Simulation summary

With DFT (PBEsol), we obtain for Ni5Si (Cmmm) ((001) plane strained biaxially by -0.8%) a net magnetic moment of 0.1 μB per atom.

Calculations on Ba2RuFeO6 (Fm-3m) (uniaxial [111] strain of -1.5%) with rev-vdW-DF2+U+SOC yield a net magnetic moment of 0.7 μB per atom.

Calculations on CsFeI3 (P63/mmc) (AFM, alternating (0001) planes) with WC yield a net magnetic moment of 0.0 μB per atom.

With DFT (PBEsol), we obtain for Mg2CrN3 (C2/c) a net magnetic moment of 0.2 μB per atom.

Calculations on CsInVCl6 (P312) (up-up-down-down magnetic structure) with DFT-LDA yield a net magnetic moment of 0.0 μB per atom.

With PBEsol+SOC, we obtain for FeCo3B4 (Pm) a net magnetic moment of 0.1 μB per atom.

Calculations on MnTe2 (Cmce) ((001) plane strained biaxially by +1.6%) with v2-sregTM yield a net magnetic moment of 1.0 μB per atom.

With WC, we obtain for Rh2CoAs (I4/mmm) (at the lattice parameters of Rh2CoSb) a net magnetic moment of 0.6 μB per atom.

With vdW-DF-C09, we obtain for HfVS3Te (P3m1) a net magnetic moment of 0.2 μB per atom.

Calculations on BaMn2Sn2 (I4/mmm) with vdW-DF2 yield a net magnetic moment of 0.0 μB per atom.

Experimentally, FeNi2Ga (orthorhombic martensite) has a saturation moment per atom of 0.792 μB (5 K). Calculations on FeNi2Ga (P4/mmm) with MS-PBEl yield a net magnetic moment of 0.9 μB per atom.

Calculations on NaCrHfTe4 (Cm) (AFM, alternating (110) planes) with r2SCAN+rVV10 yield a net magnetic moment of 0.0 μB per atom.

Calculations on BaSrCaRuO6 (F-43m) with DFT (PBEsol) (remark: not the ground state) yield a net magnetic moment of 0.2 μB per atom.

With r2SCAN meta-GGA, we obtain for ScCoC (P42/mmc) (FM ordering) (remark: doubtful) a net magnetic moment of 0.4 μB per atom.

Calculations on IrNi3Co6Al2 (P3m1) (on the lattice of IrNi3Ag6Al2) with AM05 yield a net magnetic moment of 1.0 μB per atom.

Calculations on Fe13Ni (Amm2) (+1.5% biaxial strain in the (100) plane, other dimensions held) with DFT (PBEsol) (remark: doubtful) yield a net magnetic moment of 0.1 μB per atom.